K₅V₁₀O₄F₁₇ [Cmm2]
functional: r2SCAN+U
net magnetization: 0.0 μB per atom

RbKMnF₆ [F4̄3m]
functional: r2SCAN+U
remark: the magnetic order is undecided
net magnetization: 0.3 μB per atom